Computed values

SnAg<sub>2</sub>BeTe<sub>4</sub> (space group Ama2)
functional: DFT-PBEsol
formation energy: -0.10 eV/atom